{"formula": "lone Ru atom on a substrate-free pristine GaSe single layer", "xc": "HSE06+rVV10 on r2SCAN+rVV10 geometries", "remark": "not checked against measurements", "permeation barrier across the sheet, referenced to the lowest-energy site [eV]": 3.73}
{"formula": "Nb single atom on pristine 1H-phase WSe2 monolayer, free-standing", "xc": "RPBE on r2SCAN+rVV10 geometries", "remark": "not checked against measurements; assumes that the spin changes freely; a lower state that displaces an atom of the sheet isn't counted", "permeation barrier across the sheet, referenced to the lowest-energy site [eV]": 0.75}
{"formula": "single Ru atom on free-standing monolayer 1H-MoSe2 with one Se of the top layer substituted by O", "xc": "r2SCAN+rVV10", "remark": "not checked against measurements; assumes that the spin changes freely", "permeation barrier across the sheet, referenced to the lowest-energy site [eV]": 1.56}
{"formula": "single tungsten adatom on a suspended hexagonal SiO2 bilayer without defects", "xc": "RPBE on r2SCAN+rVV10 geometries", "remark": "not checked against measurements; the top is a crossing of two electronic states; a lower site may be missing; assumes that the spin changes freely", "permeation barrier across the sheet, referenced to the lowest-energy site [eV]": 2.73}
{"formula": "InSe monolayer, free-standing, with one top-side Se point vacancy and one Mg atom", "xc": "rev-vdW-DF2 on r2SCAN+rVV10 geometries", "remark": "not checked against measurements; leaving the opening costs more; a lower state that displaces an atom of the sheet isn't counted", "permeation barrier across the sheet, referenced to the lowest-energy site [eV]": 1.07}
{"formula": "one Mo atom on free-standing pristine monolayer MoS2 in the 1H phase, under 6% biaxial tension", "xc": "rev-vdW-DF2 on r2SCAN+rVV10 geometries", "remark": "not checked against measurements; may not be converged; assumes that the spin changes freely", "permeation barrier across the sheet, referenced to the lowest-energy site [eV]": 2.11}
{"formula": "one Ta atom on suspended single-layer 1H-MoS2 with two adjacent S2 double vacancies, each an empty column", "xc": "RPBE on r2SCAN+rVV10 geometries", "remark": "not checked against measurements; leaving the opening costs more; a lower state that displaces an atom of the sheet isn't counted", "permeation barrier across the sheet, referenced to the lowest-energy site [eV]": 1.91}
{"formula": "one Rh atom on free-standing graphene with a divacancy whose 4 rim atoms are alternately substituted by N and O", "xc": "r2SCAN+rVV10", "remark": "not checked against measurements; leaving the opening costs more", "permeation barrier across the sheet, referenced to the lowest-energy site [eV]": 1.59}
{"formula": "Al adatom on free-standing 1H-WSe2 monolayer with a WSe_3 vacancy cut from the upper face, one W removed with three of its Se neighbours", "xc": "r2SCAN+rVV10", "remark": "not checked against measurements; leaving the opening costs more", "permeation barrier across the sheet, referenced to the lowest-energy site [eV]": 1.73}
{"formula": "one Co atom on free-standing pristine monolayer 1T-PtS2", "xc": "r2SCAN+rVV10", "remark": "not checked against measurements", "permeation barrier across the sheet, referenced to the lowest-energy site [eV]": 2.44}
{"formula": "single W atom on freestanding 1T-PtS2 monolayer with two S vacancies at nearest sites on opposite faces", "xc": "RPBE on r2SCAN+rVV10 geometries", "remark": "not checked against measurements; the empty opening is metastable; a lower state that displaces an atom of the sheet isn't counted", "permeation barrier across the sheet, referenced to the lowest-energy site [eV]": 0.40}
{"formula": "one W atom on free-standing pristine monolayer WSe2 in the 1H phase, under 4% biaxial tension", "xc": "HSE06+rVV10 on r2SCAN+rVV10 geometries", "remark": "not checked against measurements; the top is a crossing of two electronic states; assumes that the spin changes freely", "permeation barrier across the sheet, referenced to the lowest-energy site [eV]": 4.37}
{"formula": "one Rh atom on free-standing monolayer h-BN with a single B vacancy whose 3 rim atoms are replaced by O", "xc": "HSE06+rVV10 on r2SCAN+rVV10 geometries", "remark": "not checked against measurements", "permeation barrier across the sheet, referenced to the lowest-energy site [eV]": 1.96}
{"formula": "free-standing monolayer 1H-MoS2 with a 21.8°, S-S-bonded 5-7 tilt boundary and one adsorbed Cr atom", "xc": "r2SCAN+rVV10", "remark": "not checked against measurements; assumes that the spin changes freely; leaving the opening costs more", "permeation barrier across the sheet, referenced to the lowest-energy site [eV]": 1.42}
{"formula": "free-standing monolayer 1H-MoS2 with a 21.8°, S-S-bonded 5-7 tilt boundary and one adsorbed Zn atom", "xc": "r2SCAN+rVV10", "remark": "not checked against measurements; the saddle is unconfirmed", "permeation barrier across the sheet, referenced to the lowest-energy site [eV]": 0.99}
{"formula": "one Re atom on free-standing pristine monolayer 1H-MoS2", "xc": "HSE06+rVV10 on r2SCAN+rVV10 geometries", "remark": "not checked against measurements; the top is a crossing of two electronic states; assumes that the spin changes freely; a lower state that displaces an atom of the sheet isn't counted", "permeation barrier across the sheet, referenced to the lowest-energy site [eV]": 2.02}
{"formula": "one Mo atom on free-standing pristine monolayer 1H-WSe2, at 6% biaxial tension", "xc": "r2SCAN+rVV10", "remark": "not checked against measurements; may not be converged", "permeation barrier across the sheet, referenced to the lowest-energy site [eV]": 3.23}
{"formula": "one Nb atom on free-standing pristine monolayer GaS", "xc": "RPBE on r2SCAN+rVV10 geometries", "remark": "not checked against measurements; the top is a crossing of two electronic states; the highest hop lies on one face, not in the crossing; a lower state that displaces an atom of the sheet isn't counted", "permeation barrier across the sheet, referenced to the lowest-energy site [eV]": 2.11}
{"formula": "individual Bi atom on a free-standing 1H-MoSe2 membrane with a single-atom Mo vacancy", "xc": "RPBE on r2SCAN+rVV10 geometries", "remark": "not checked against measurements; assumes that the spin changes freely; leaving the opening costs more", "permeation barrier across the sheet, referenced to the lowest-energy site [eV]": 2.14}
{"formula": "lone aluminum atom on a free-standing one-layer 1H-MoTe2 membrane with one vacant Te column (two Te atoms missing)", "xc": "RPBE on r2SCAN+rVV10 geometries", "remark": "not checked against measurements; may not be converged; leaving the opening costs more", "permeation barrier across the sheet, referenced to the lowest-energy site [eV]": 0.89}
{"formula": "one Ag adatom on unsupported graphene with a tri-vacancy", "xc": "rev-vdW-DF2 on r2SCAN+rVV10 geometries", "remark": "not checked against measurements; leaving the opening costs more", "permeation barrier across the sheet, referenced to the lowest-energy site [eV]": 0.78}
{"formula": "one V atom on suspended single-layer 1H-MoS2 with two adjacent S2 double vacancies, each an empty column", "xc": "rev-vdW-DF2 on r2SCAN+rVV10 geometries", "remark": "not checked against measurements; assumes that the spin changes freely; leaving the opening costs more", "permeation barrier across the sheet, referenced to the lowest-energy site [eV]": 1.78}
{"formula": "one Mn atom on free-standing graphene with a divacancy whose 4 rim atoms are each terminated by one H", "xc": "rev-vdW-DF2 on r2SCAN+rVV10 geometries", "remark": "not checked against measurements; assumes that the spin changes freely", "permeation barrier across the sheet, referenced to the lowest-energy site [eV]": 0.41}
{"formula": "lone Nb atom on a substrate-free pristine InSe single layer", "xc": "rev-vdW-DF2 on r2SCAN+rVV10 geometries", "remark": "not checked against measurements; the highest hop lies on one face, not in the crossing; a lower state that displaces an atom of the sheet isn't counted", "permeation barrier across the sheet, referenced to the lowest-energy site [eV]": 0.66}
{"formula": "single Ta atom on freestanding pristine monolayer TiS2 in the 1T phase", "xc": "HSE06+rVV10 on r2SCAN+rVV10 geometries", "remark": "not checked against measurements; a lower state that displaces an atom of the sheet isn't counted", "permeation barrier across the sheet, referenced to the lowest-energy site [eV]": 1.57}
{"formula": "lone Mn atom on a substrate-free pristine GaS single layer", "xc": "rev-vdW-DF2 on r2SCAN+rVV10 geometries", "remark": "not checked against measurements; assumes that the spin changes freely", "permeation barrier across the sheet, referenced to the lowest-energy site [eV]": 1.39}
{"formula": "GaSe monolayer, free-standing, with one top-side Se point vacancy and one Ni atom", "xc": "rev-vdW-DF2 on r2SCAN+rVV10 geometries", "remark": "not checked against measurements", "permeation barrier across the sheet, referenced to the lowest-energy site [eV]": 2.25}
{"formula": "one W atom on free-standing monolayer 1H-MoS2 with O in place of one S of the upper face", "xc": "r2SCAN+rVV10", "remark": "not checked against measurements; the atom pulls one of the sheet's from its place; assumes that the spin changes freely; a lower state that displaces an atom of the sheet isn't counted", "permeation barrier across the sheet, referenced to the lowest-energy site [eV]": 3.72}
{"formula": "one Re atom on free-standing monolayer 1H-TaS2 with one Ta vacancy", "xc": "rev-vdW-DF2", "remark": "not checked against measurements; the top is a crossing of two electronic states; leaving the opening costs more", "permeation barrier across the sheet, referenced to the lowest-energy site [eV]": 5.98}
{"formula": "single Y atom on freestanding pristine monolayer PtSe2 in the 1T phase", "xc": "HSE06+rVV10 on r2SCAN+rVV10 geometries", "remark": "not checked against measurements; may not be converged", "permeation barrier across the sheet, referenced to the lowest-energy site [eV]": 2.36}
{"formula": "free-standing monolayer 1H-MoS2 with a 21.8°, S-S-bonded 5-7 tilt boundary and one adsorbed Zr atom", "xc": "rev-vdW-DF2 on r2SCAN+rVV10 geometries", "remark": "not checked against measurements; leaving the opening costs more", "permeation barrier across the sheet, referenced to the lowest-energy site [eV]": 1.69}
{"formula": "one Ru atom on free-standing pristine monolayer MoS2 in the 1H phase, under 6% biaxial tension", "xc": "RPBE on r2SCAN+rVV10 geometries", "remark": "not checked against measurements; may not be converged; assumes that the spin changes freely", "permeation barrier across the sheet, referenced to the lowest-energy site [eV]": 1.35}